- zircon-type HfSiO4, Al–vacancy defect pair (Al_Si–v_O), most favourable atomic arrangement for each defect charge: DD-r²SCAN (remark: the pair may not be bound; not checked against measurements) charge-state -1 relaxation volume, Fermi level pinned to the valence band edge 0.9 Å3, ΔV_rel (q = -1, E_F = E_C) -3.0 Å3, slope of defect formation energy vs. (001) biaxial tensile strain, charge state -1, Fermi level at VBM 23 meV/%, minimum ∂E_form/∂ε over orientations, uniaxial tension along [100] with lateral relaxation, charge state -1, Fermi level at E_v -4 meV/%, max ∂E_form/∂ε for [100] uniaxial stress, tension positive, maximum taken over orientations, charge state q = -1, ε_F = VBM 26 meV/%